Computed values

According to PBEsol+DMFT at 600 K with a fixed double counting, S2Ta3 [I4/mmm, #139] has a magnetic-ion share of the DMFT DOS at the gap edge where that share is smaller (0 if gapless or if a wide band sets the gap) of 0.00 %.